Crystal & Case & Method & Remark & Isotropic hyperfine constant a of yttrium-89 [MHz] & ⁸⁹Y dipolar hyperfine coupling constant T (A∥ = A_iso + 2T) [MHz] \\
\hline
bixbyite O3Y2 & calcium-silicon pair (Ca_Y–Si_Y), charge -1, spin 1/2, on the Y site with 6 O at a mean 2.28 Å and the Y site with 6 O at a mean 2.28 Å, about C1 symmetry, nucleus: Y with 6 O at 2.22 to 2.68 Å, 3.89 Å from the atom with the most spin & PBEsol on HSE06 geometries & hardly checked against measurements for such a metal; this charge is never the stable one; the orbital term is left out, and may be large; the isotropic part lacks core polarization & -61.7 & -4.46 \\